When the (100) facet of BaMgPtGe2 (I-4m2) (6.6 Å slab) is calculated with r2SCAN+SOC, the calculated VBM–CBM gap is 0.0 eV.